{"compound": "SrCaTi₂O₆ (strontium calcium titanium oxide)", "space_group": "P4/mmm", "system": "lattice fixed to that of SrCaZr₂O₆", "method": "GGA-PBE", "remark": "doubtful", "mean electron mass [m_e]": 0.68}